{"formula": "trigonal Pb3Sn3S2Se4", "sg": "P-3m1, #164", "xc": "GGA-PBEsol", "V/N [Å^3/atom]": 26.3}